DFT results

Calculations on the Sr2GeO4 (010) surface (Fddd, No. 70) (7.8 Å film) with OFR2 yield a conduction band minimum below the vacuum level of 2.67 eV.

With r²SCAN+rVV10, we obtain for a sheet of Pb4O2SBr2 (C2/m, No. 12) (2 layers) a conduction band minimum below the vacuum level of 3.52 eV.